{"compound": "La3YO6", "space_group": "R-3, rhombohedral", "system": "(21-34) slab", "method": "r²SCAN+rVV10", "semilocal EA [eV]": 0.53, "ionization energy (IE) calculated with a semilocal XC functional [eV]": 4.78}
{"compound": "LaTaON2 (lanthanum tantalum oxynitride)", "space_group": "Fmmm, orthorhombic", "method": "derived from a search for surface states (r²SCAN)", "remark": "may differ on a face or cut of like energy; the crystal distorts in a learned potential", "semilocal E_g(surface)/E_g(bulk) [%]": 100}
{"compound": "GaAl2Sb3", "space_group": "Cc, monoclinic", "system": "(101) slab", "method": "r²SCAN+rVV10", "surface energy per unit area [J m-2]": 0.74}
{"compound": "Co2ZnSi", "space_group": "Fm-3m, cubic", "system": "(210) slab, spin-unpolarized", "method": "DFT (PBEsol)", "surface energy per unit area [J m-2]": 2.33}
{"compound": "Y2InGe2", "space_group": "P4/mbm, tetragonal", "system": "(211) slab", "method": "r2SCAN meta-GGA", "work function Φ [eV]": 3.87}
{"compound": "Hg2CdZnS4", "space_group": "I-42m, tetragonal", "method": "r2SCAN meta-GGA", "volume per atom [Å³/atom]": 24.0}
{"compound": "Ba27O26Se", "space_group": "Fm-3m, cubic", "system": "spin-unpolarized", "method": "r²SCAN0", "theoretical band-gap energy [eV]": 4.18}
{"compound": "SrYScTe4", "space_group": "P2/m, monoclinic", "method": "r2SCAN meta-GGA", "electronic part of the relative permittivity at the r²SCAN level": 7.71}
{"compound": "HgZn3S4", "space_group": "Pmn2_1, orthorhombic", "system": "Au replacing Zn", "method": "r²SCAN, against HSE06's band edges", "E_A − E_V [eV]": 1.10, "depth of the defect's deepest level from the nearer band edge [eV]": 1.10}
{"compound": "pavonite (AgBi3S5)", "method": "HSE06 with spin-orbit coupling", "minimum direct gap minus fundamental gap from HSE06 with spin-orbit coupling [eV]": 0.03, "HSE06 band gap reduction due to spin-orbit coupling [eV]": 0.48}
{"compound": "SrBi2O6", "space_group": "P-31m, trigonal", "method": "r²SCAN+rVV10", "net spin moment [μB per atom]": 0.00}
{"compound": "eta-Hf3N2", "space_group": "R-3m", "method": "r2SCAN meta-GGA", "shear modulus G [GPa]": 152, "Young's modulus E [GPa]": 371}